Compound & Symmetry & Case & Functional & Mean W–neighbor distance (12 nearest neighbors) [Å] & Mean Mo–neighbor distance (12 nearest neighbors) [Å] \\
\hline
MoWAg2CuAl3 & Pm & (2,2) superlattice & r²SCAN & 2.781 & 2.786 \\